compound; space group; case; method; small-strain biaxial modulus [GPa]
Al3Sc; Pm-3m, cubic; L1₂, equal biaxial tensile strain within (110), zero stress normal to the plane; DFT-r2SCAN; 233